At the HSE06 level, a Cr dopant on a Ge site in Ni2Ge (P6_3/mmc, hexagonal) (doped with 16.7% chromium) shows a spin polarisation near the Fermi level of 5.20 % and a maximum local spin moment of 3.553 μB.

According to SevenNet-0 (machine-learned potential), Zr2TiCo6P6 (Fmmm) has a S-wave velocity of the polycrystalline material of 2.367 km s⁻¹ and a Debye temperature ΘD from the average sound velocity of 340.7 K.

According to LDA+SOC, PdPtSe4 (P2_1/c, monoclinic) (remark: doubtful: it includes the strain energy of another functional's geometry) has a formation energy per atom of -0.27 eV per atom.

At the r2SCAN level, the TiTaCu(100) surface (P4/nmm, tetragonal) (film thickness 9.5 Å) shows a mean nearest-neighbor separation of 2.611 Å, a film thickness t from the outermost nuclear positions of 7.825 Å and a minimum nearest-neighbour distance of 2.499 Å.